Task: estimate the r2SCAN meta-GGA result for TiIrAu in #12.
Answer: 3d orbital population per Ti atom (occupied states) 2.9, mean energy of the filled titanium 3d states measured from the Fermi level -2.57 eV, 5d orbital population per Ir atom (occupied states) 7.9, mean energy of the filled iridium 5d states measured from the Fermi level -3.44 eV, 5d orbital population per Au atom (occupied states) 9.6 and mean energy of the filled gold 5d states measured from the Fermi level -5.00 eV

Task: estimate the r2SCAN meta-GGA result for Sr6Rh2Sn in Immm.
Answer: 4d orbital population per Rh atom (occupied states) 8.9, mean energy of the filled rhodium 4d states measured from the Fermi level -1.71 eV, 5s orbital population per Sn atom (occupied states) 1.8, mean energy of the filled tin 5s states measured from the Fermi level -6.86 eV, 5p orbital population per Sn atom (occupied states) 4.2 and mean energy of the filled tin 5p states measured from the Fermi level -1.37 eV

Task: estimate the r2SCAN meta-GGA result for Co3AlSi5 in #15.
Answer: 3d orbital population per Co atom (occupied states) 8.1, mean energy of the filled cobalt 3d states measured from the Fermi level -2.06 eV, 3p orbital population per Al atom (occupied states) 2.1, mean energy of the filled aluminum 3p states measured from the Fermi level -4.68 eV, 3p orbital population per Si atom (occupied states) 2.8 and mean energy of the filled silicon 3p states measured from the Fermi level -4.32 eV

Q: What does r²SCAN+U give for O3-NaCrO2 in R-3m?
A: The 3d orbital population per Cr atom (occupied states) is 4.1, the mean energy of the filled chromium 3d states measured from the valence band edge is -2.17 eV, the 2p orbital population per O atom (occupied states) is 5.1 and the mean energy of the filled oxygen 2p states measured from the valence band edge is -3.34 eV.

Task: estimate the r2SCAN meta-GGA result for BiCuO2 in #166.
Answer: 2p orbital population per O atom (occupied states) 5.1 and mean energy of the filled oxygen 2p states measured from the valence band edge -4.07 eV

Q: What does r2SCAN meta-GGA give for SrCu6Ga6 in #71?
A: The 3d orbital population per Cu atom (occupied states) is 9.7, the mean energy of the filled copper 3d states measured from the Fermi level is -3.43 eV, the 4s orbital population per Ga atom (occupied states) is 1.2, the mean energy of the filled gallium 4s states measured from the Fermi level is -6.35 eV, the 4p orbital population per Ga atom (occupied states) is 2.4 and the mean energy of the filled gallium 4p states measured from the Fermi level is -3.67 eV.

Task: estimate the r2SCAN meta-GGA result for Sc12Ni5Sn in #71.
Answer: 5p orbital population per Sn atom (occupied states) 3.6 and mean energy of the filled tin 5p states measured from the Fermi level -2.52 eV

Q: What does r2SCAN meta-GGA give for ErCuSb2 in #129?
A: The 5p orbital population per Sb atom (occupied states) is 3.6 and the mean energy of the filled antimony 5p states measured from the Fermi level is -3.34 eV.

Task: estimate the r2SCAN meta-GGA result for Ni7Ir2Cu2 in P-1.
Answer: 3d orbital population per Ni atom (occupied states) 8.8, mean energy of the filled nickel 3d states measured from the Fermi level -2.20 eV, 5d orbital population per Ir atom (occupied states) 8.1, mean energy of the filled iridium 5d states measured from the Fermi level -3.57 eV, 3d orbital population per Cu atom (occupied states) 9.7 and mean energy of the filled copper 3d states measured from the Fermi level -3.10 eV

Q: What does r2SCAN meta-GGA give for Pd5Bi in C2/m?
A: The 4d orbital population per Pd atom (occupied states) is 9.4, the mean energy of the filled palladium 4d states measured from the Fermi level is -2.50 eV, the 6s orbital population per Bi atom (occupied states) is 1.7, the mean energy of the filled bismuth 6s states measured from the Fermi level is -11.41 eV, the 6p orbital population per Bi atom (occupied states) is 2.9 and the mean energy of the filled bismuth 6p states measured from the Fermi level is -4.53 eV.

Task: estimate the r2SCAN meta-GGA result for Zr3Mn8In in #156.
Answer: 5p orbital population per In atom (occupied states) 2.9 and mean energy of the filled indium 5p states measured from the Fermi level -2.98 eV

Q: What does r2SCAN meta-GGA give for Y2CoPt4Ge3 in #115?
A: The 4d orbital population per Y atom (occupied states) is 2.0, the mean energy of the filled yttrium 4d states measured from the Fermi level is -2.81 eV, the 3d orbital population per Co atom (occupied states) is 7.6, the mean energy of the filled cobalt 3d states measured from the Fermi level is -2.92 eV, the 5d orbital population per Pt atom (occupied states) is 9.0 and the mean energy of the filled platinum 5d states measured from the Fermi level is -4.12 eV.

Task: estimate the r²SCAN+rVV10 result for SrLaCuSe2S in Cmcm.
Answer: 5d orbital population per La atom (occupied states) 1.9, 4f orbital population per La atom (occupied states) 0.2, mean energy of the filled lanthanum 4f states measured from the valence band edge -1.41 eV, 3d orbital population per Cu atom (occupied states) 9.8, mean energy of the filled copper 3d states measured from the valence band edge -1.65 eV and 4p orbital population per Se atom (occupied states) 4.9

Task: estimate the r²SCAN+U result for KNa2BaFeTi3Si4O18 in P1.
Answer: 3d orbital population per Ti atom (occupied states) 1.9, mean energy of the filled titanium 3d states measured from the valence band edge -3.38 eV, 3p orbital population per Si atom (occupied states) 0.9, mean energy of the filled silicon 3p states measured from the valence band edge -4.76 eV, 2p orbital population per O atom (occupied states) 5.1 and mean energy of the filled oxygen 2p states measured from the valence band edge -2.92 eV

Task: estimate the r²SCAN+rVV10 result for C14H13NO in #7.
Answer: 2p orbital population per C atom (occupied states) 2.8, mean energy of the filled carbon 2p states measured from the valence band edge -5.29 eV, 1s orbital population per H atom (occupied states) 0.6, mean energy of the filled hydrogen 1s states measured from the valence band edge -6.66 eV, 2p orbital population per O atom (occupied states) 4.7 and mean energy of the filled oxygen 2p states measured from the valence band edge -5.83 eV

Task: estimate the r2SCAN meta-GGA result for Ti5AuSn3 in #46.
Answer: 3d orbital population per Ti atom (occupied states) 3.0, mean energy of the filled titanium 3d states measured from the Fermi level -1.42 eV, 5d orbital population per Au atom (occupied states) 9.6, mean energy of the filled gold 5d states measured from the Fermi level -5.35 eV, 5s orbital population per Sn atom (occupied states) 1.4 and mean energy of the filled tin 5s states measured from the Fermi level -7.94 eV

Q: What does r2SCAN meta-GGA give for Ta2CuAu in #99?
A: The 5d orbital population per Ta atom (occupied states) is 4.1, the mean energy of the filled tantalum 5d states measured from the Fermi level is -2.23 eV, the 3d orbital population per Cu atom (occupied states) is 9.7, the mean energy of the filled copper 3d states measured from the Fermi level is -3.18 eV, the 5d orbital population per Au atom (occupied states) is 9.6 and the mean energy of the filled gold 5d states measured from the Fermi level is -5.33 eV.

Task: estimate the r²SCAN+rVV10 result for Cs2AgSnBr5 in #36.
Answer: 5p orbital population per Cs atom (occupied states) 6.0, mean energy of the filled cesium 5p states measured from the valence band edge -7.20 eV, 4d orbital population per Ag atom (occupied states) 9.9, mean energy of the filled silver 4d states measured from the valence band edge -2.04 eV, 5s orbital population per Sn atom (occupied states) 2.0 and mean energy of the filled tin 5s states measured from the valence band edge -4.92 eV

Task: estimate the r2SCAN meta-GGA result for Eu3Mg5Ge5 in Pnma.
Answer: 4p orbital population per Ge atom (occupied states) 3.6 and mean energy of the filled germanium 4p states measured from the Fermi level -2.72 eV

Q: What does r2SCAN meta-GGA give for V3Zn in Cmmm?
A: The 3d orbital population per V atom (occupied states) is 4.0, the mean energy of the filled vanadium 3d states measured from the Fermi level is -1.44 eV, the 3d orbital population per Zn atom (occupied states) is 9.9 and the mean energy of the filled zinc 3d states measured from the Fermi level is -7.55 eV.

Q: What does r2SCAN meta-GGA give for Au2ScO4 in C2/c?
A: The 5d orbital population per Au atom (occupied states) is 9.0, the mean energy of the filled gold 5d states measured from the valence band edge is -4.73 eV, the 3d orbital population per Sc atom (occupied states) is 1.1, the mean energy of the filled scandium 3d states measured from the valence band edge is -4.29 eV, the 2p orbital population per O atom (occupied states) is 4.9 and the mean energy of the filled oxygen 2p states measured from the valence band edge is -4.38 eV.

Task: estimate the r2SCAN meta-GGA result for La2Cu4Al3Sn in P-4m2.
Answer: 3p orbital population per Al atom (occupied states) 2.5, mean energy of the filled aluminum 3p states measured from the Fermi level -2.44 eV, 5s orbital population per Sn atom (occupied states) 1.3, mean energy of the filled tin 5s states measured from the Fermi level -7.77 eV, 5p orbital population per Sn atom (occupied states) 3.0 and mean energy of the filled tin 5p states measured from the Fermi level -3.17 eV

Q: What does r2SCAN meta-GGA give for Ti4V2Zn3C3 in #15?
A: The 2p orbital population per C atom (occupied states) is 3.4 and the mean energy of the filled carbon 2p states measured from the Fermi level is -3.84 eV.

Q: What does r²SCAN+U give for MgFeV(P2O7)2 in P1?
A: The 3d orbital population per Fe atom (occupied states) is 5.6, the mean energy of the filled iron 3d states measured from the valence band edge is -6.95 eV, the 3d orbital population per V atom (occupied states) is 3.0, the mean energy of the filled vanadium 3d states measured from the valence band edge is -2.03 eV, the 3p orbital population per P atom (occupied states) is 1.1 and the mean energy of the filled phosphorus 3p states measured from the valence band edge is -6.69 eV.